Simulation summary

formula & functional & remark & transition-state energy relative to the adsorbed reactant [eV] & apparent activation energy relative to the gas-phase reactant [eV] \\
\hline
loss of one H atom from adsorbed CH$_2$CHCHCH$_2$ to the Ru(10-11) surface, leaving CH$_2$CHCHCH* and H* & r2SCAN+rVV10//rev-vdW-DF2 & the same calculation in rev-vdW-DF2 missed its lab check & 0.31 & -2.88 \\